Computed values

## SrPd3Ge (Imma)
DFT (r2SCAN) results
formation energy: -0.6 eV atom⁻¹

## Sc₄SbS₂ (Cmcm), biaxial ε∥ = -3%, (001) plane
DFT (r2SCAN) results
unit-cell parameter a: 3.697 angstrom
unit-cell parameter b: 11.77 angstrom
length of lattice vector c: 12.73 angstrom
D_calc: 4.388 g/cc
average nearest-neighbor distance: 2.558 angstrom
d_min(Sb–first shell): 2.856 angstrom

## Mg₂ZrTaN₄ (Imma), Imma ordered phase, 62% dissimilar pairs
DFT (r2SCAN) results
DOS near EF (about ±0.4 eV): 0.136 states/eV per atom
energy relative to the ordered P2/m structure: 17.40 meV atom⁻¹

## HgGe₃C₂ (P3m1), using the PbGe₃C₂ cell parameters
DFT (r2SCAN) results
average nearest-neighbor distance: 2.023 angstrom
mean distance d_avg of the 3 nearest atoms from the Hg site: 2.295 angstrom

## In₂AlAs₃ (Cmcm), using the In₂AlSb₃ cell parameters
hybrid DFT (HSE06) results
DOS near EF (about ±0.4 eV): 0.382 states/eV per atom

## Nb₂Mo₂SeTe₇ (P3m1)
SevenNet-l3i5 (machine-learned potential) results
remark: doubtful: it includes the strain energy of another functional's geometry
formation energy: -0.4 eV atom⁻¹

## LT-TiPtGe, uniaxially strained by +0.75% along [110]
DFT (r2SCAN) results
volume: 18 Å³ per atom

## NaAgMnTe₂ (Cm), at a pressure of 1.5 GPa
N12-SX results
calculated bandgap: 1.6 eV